Simulation summary

Formula; Space group; Functional; Remark; Result
barium zinc oxide (Ba₃ZnO₄); R3̄c, No. 167; MACE-MPA-0 (machine-learned potential); -; "elastic stiffness c44 31.30 GPa; isotropic Poisson ratio (VRH) 0.298; speed of sound (longitudinal, polycrystalline) 4.370 km/s; shear sound speed (polycrystalline) 2.344 km/s; Debye temperature from elastic wave velocities 289.8 K"
Ca2MgPd4Ga3; P-4m2; PET-OMat-S (machine-learned potential); -; "elastic stiffness c44 26.38 GPa; isotropic Poisson ratio (VRH) 0.393; speed of sound (longitudinal, polycrystalline) 3.892 km/s; shear sound speed (polycrystalline) 1.633 km/s; Debye temperature from elastic wave velocities 203.8 K"
intermetallic Ni₇Pd₂; P6̄2m, No. 189; PET-OMat-S (machine-learned potential); -; "elastic stiffness c44 14.29 GPa; isotropic Poisson ratio (VRH) 0.421; speed of sound (longitudinal, polycrystalline) 4.843 km/s; shear sound speed (polycrystalline) 1.791 km/s; Debye temperature from elastic wave velocities 263.9 K"
indium thallium fluoride (InTlF₆); R3̄, No. 148; PET-MAD-S 1.6 (machine-learned potential); -; "elastic stiffness c44 30.67 GPa; isotropic Poisson ratio (VRH) 0.236; speed of sound (longitudinal, polycrystalline) 2.916 km/s; shear sound speed (polycrystalline) 1.714 km/s; Debye temperature from elastic wave velocities 229.6 K"
Mg₂SiTe₄; I4̄2m, No. 121; SevenNet-l3i5+D3(BJ) (machine-learned potential); -; "elastic stiffness c44 17.96 GPa; isotropic Poisson ratio (VRH) 0.343; speed of sound (longitudinal, polycrystalline) 3.047 km/s; shear sound speed (polycrystalline) 1.490 km/s; Debye temperature from elastic wave velocities 155.4 K"
CaLa2Zn6; P6/mmm; PET-OMat-S (machine-learned potential); -; "elastic stiffness c44 16.09 GPa; isotropic Poisson ratio (VRH) 0.325; speed of sound (longitudinal, polycrystalline) 3.466 km/s; shear sound speed (polycrystalline) 1.764 km/s; Debye temperature from elastic wave velocities 207.5 K"
intermetallic Mg₂NiAg; Fm3̄m, No. 225; PBEsol; -; "elastic stiffness c44 59.94 GPa; isotropic Poisson ratio (VRH) 0.332; speed of sound (longitudinal, polycrystalline) 4.694 km/s; shear sound speed (polycrystalline) 2.353 km/s; Debye temperature from elastic wave velocities 313.8 K"
In4AlP3Bi2; I-4m2; r2SCAN; -; "elastic stiffness c44 33.99 GPa; isotropic Poisson ratio (VRH) 0.288; speed of sound (longitudinal, polycrystalline) 3.966 km/s; shear sound speed (polycrystalline) 2.164 km/s; Debye temperature from elastic wave velocities 233.3 K"
SrHOBr; P63mc; MACE-MPA-0 (machine-learned potential); -; "elastic stiffness c44 9.76 GPa; isotropic Poisson ratio (VRH) 0.317; speed of sound (longitudinal, polycrystalline) 3.837 km/s; shear sound speed (polycrystalline) 1.986 km/s; Debye temperature from elastic wave velocities 240.7 K"
intermetallic GdScSn; I4/mmm, No. 139; PET-OMat-S (machine-learned potential); -; "elastic stiffness c44 24.93 GPa; isotropic Poisson ratio (VRH) 0.266; speed of sound (longitudinal, polycrystalline) 3.793 km/s; shear sound speed (polycrystalline) 2.143 km/s; Debye temperature from elastic wave velocities 235.4 K"
calcium zinc bismuth antimonide (CaZnBiSb); I4/mmm, No. 139; PET-OMat-S (machine-learned potential); -; "elastic stiffness c44 17.29 GPa; isotropic Poisson ratio (VRH) 0.322; speed of sound (longitudinal, polycrystalline) 3.079 km/s; shear sound speed (polycrystalline) 1.579 km/s; Debye temperature from elastic wave velocities 175.6 K"
intermetallic RuRh₃Co₂; P3m1, No. 156; PET-OMat-S (machine-learned potential); -; "elastic stiffness c44 109.4 GPa; isotropic Poisson ratio (VRH) 0.262; speed of sound (longitudinal, polycrystalline) 5.989 km/s; shear sound speed (polycrystalline) 3.399 km/s; Debye temperature from elastic wave velocities 476.9 K"
RbAlPH; P6₃mc, No. 186; PET-OMAD-S (machine-learned potential); -; "elastic stiffness c44 24.54 GPa; isotropic Poisson ratio (VRH) 0.245; speed of sound (longitudinal, polycrystalline) 5.040 km/s; shear sound speed (polycrystalline) 2.927 km/s; Debye temperature from elastic wave velocities 349.1 K"
cobalt nickel silicide (CoNi₂Si₃); P4/mmm, No. 123; SevenNet-0 (machine-learned potential); doubtful: it relaxed to a cell whose proportions differ from the given one's by over 8%; "elastic stiffness c44 46.14 GPa; isotropic Poisson ratio (VRH) 0.420"
intermetallic CoCuAl; I4mm, No. 107; PET-OMat-S (machine-learned potential); -; "elastic stiffness c44 113.6 GPa; isotropic Poisson ratio (VRH) 0.306; speed of sound (longitudinal, polycrystalline) 5.918 km/s; shear sound speed (polycrystalline) 3.128 km/s; Debye temperature from elastic wave velocities 455.5 K"
intermetallic Hf₄ZrFe₅; P4/mmm, No. 123; MACE-MPA-0 (machine-learned potential); -; "elastic stiffness c44 67.80 GPa; isotropic Poisson ratio (VRH) 0.271; speed of sound (longitudinal, polycrystalline) 4.639 km/s; shear sound speed (polycrystalline) 2.601 km/s; Debye temperature from elastic wave velocities 345.6 K"
intermetallic Ni₃Au₄; I4/mmm, No. 139; PET-OMat-S (machine-learned potential); -; "elastic stiffness c44 57.93 GPa; isotropic Poisson ratio (VRH) 0.410; speed of sound (longitudinal, polycrystalline) 3.536 km/s; shear sound speed (polycrystalline) 1.379 km/s; Debye temperature from elastic wave velocities 189.4 K"
thallium copper fluoride (TlCuF₃); Pm3̄m, No. 221; r2SCAN; -; "elastic stiffness c44 37.18 GPa; highest spin magnetic moment among all atomic sites 0.775 μ_B; isotropic Poisson ratio (VRH) 0.362; speed of sound (longitudinal, polycrystalline) 4.007 km/s; shear sound speed (polycrystalline) 1.864 km/s; Debye temperature from elastic wave velocities 261.4 K"
In₃Al₅PAs₇; R3m, No. 160; MACE-MPA-0 (machine-learned potential); -; "elastic stiffness c44 23.85 GPa; isotropic Poisson ratio (VRH) 0.320; calculated Vickers hardness (empirical relation) 4.271 GPa; speed of sound (longitudinal, polycrystalline) 5.000 km/s; shear sound speed (polycrystalline) 2.572 km/s; Debye temperature from elastic wave velocities 292.8 K"
lithium lead bromide (LiPbBr₃); Pm3̄m, No. 221; HSE06; -; "elastic stiffness c44 2.13 GPa; isotropic Poisson ratio (VRH) 0.352"
vanadium gallium oxide (VGaO₃); P6₃/mmc, No. 194; MACE-MPA-0 (machine-learned potential); -; "elastic stiffness c44 88.78 GPa; isotropic Poisson ratio (VRH) 0.325; speed of sound (longitudinal, polycrystalline) 7.213 km/s; shear sound speed (polycrystalline) 3.673 km/s; Debye temperature from elastic wave velocities 555.6 K"
intermetallic Sc₂CrCo₉; P4/mmm, No. 123; PET-OMat-S (machine-learned potential); -; "elastic stiffness c44 86.84 GPa; isotropic Poisson ratio (VRH) 0.297; speed of sound (longitudinal, polycrystalline) 5.106 km/s; shear sound speed (polycrystalline) 2.743 km/s; Debye temperature from elastic wave velocities 398.4 K"
In₆AlAs₅Sb₂; R3m, No. 160; PET-OMAD-S (machine-learned potential); -; "elastic stiffness c44 21.08 GPa; isotropic Poisson ratio (VRH) 0.297; calculated Vickers hardness (empirical relation) 3.532 GPa; speed of sound (longitudinal, polycrystalline) 3.869 km/s; shear sound speed (polycrystalline) 2.078 km/s; Debye temperature from elastic wave velocities 224.3 K"
NpCuAsO; P4/nmm, No. 129; MACE-MPA-0 (machine-learned potential); -; "elastic stiffness c44 52.59 GPa; isotropic Poisson ratio (VRH) 0.296; speed of sound (longitudinal, polycrystalline) 3.896 km/s; shear sound speed (polycrystalline) 2.097 km/s; Debye temperature from elastic wave velocities 277.8 K"